bixbyite indium oxide, vacant In site (Vac_In), charge 0, spin 1/2, on the In site with 6 O at a mean 2.19 Å, about C2 symmetry, nucleus: In with 6 O at 2.07 to 2.28 Å, 4.43 Å from the atom with the most spin, mean of 2 alike
functional: HSE06 hybrid DFT
remark: the isotropic part lacks core polarization
principal ¹¹⁵In hyperfine value (smallest in size): -1.76 MHz
principal ¹¹⁵In hyperfine value (middle in size): -2.18 MHz
principal ¹¹⁵In hyperfine value (largest in size): -2.28 MHz